Formula, Space group, System, Theory, Remark, Result
InAl₅Sb₆, #6, "neutral V_Sb center (site 5 of 6), 24-atom supercell", PBEsol, doubtful, net spin moment of the cell 0.216 μB; largest spin moment on one atom 0.027 μB
MoO₃-II, #11, "Gd_Mo center, site fraction 1/8", PBEsol+SOC, -, "net spin moment of the cell 3.955 μB; largest spin moment on one atom 6.739 μB; largest orbital moment on one atom, in size 0.004 μB"
Ga7AlAs7Sb, R3m, "neutral Ga vacancy (site 7 of 7), 48-atom cell", PBEsol, doubtful, net spin moment of the cell 0.157 μB; largest spin moment on one atom 0.018 μB
RuIn₂BiO₈, #65, "neutral Ru_In center, 24-atom supercell", HISS, "doubtful: the cells may be in different spin or electronic states, so their differences needn't come from the stated change", net spin moment of the cell 5 μB; largest spin moment on one atom 1.383 μB
Fr₂PdBr₆, #225, "Cu_Pd center, site fraction 1/4", r2SCAN, "doubtful: the moment doesn't fit the electron count, so bands are partly filled on this k-mesh", net spin moment of the cell 1.771 μB; largest spin moment on one atom 0.512 μB
c-Zr₃N₄, #220, "Ni_Zr center, site fraction 1/12", PBEsol+U, doubtful, net spin moment of the cell 0.000 μB
In2S3, -, "Br substituting for S (site 3 of 3) in a sheet, 1 in 12", r2SCAN, doubtful, net spin moment of the cell 0.333 μB; largest spin moment on one atom 0.071 μB
Mg₆ZrS₈, #139, "Sb_S center (6-fold site), site fraction 1/16", r2SCAN, doubtful, net spin moment of the cell 0.352 μB; largest spin moment on one atom 0.095 μB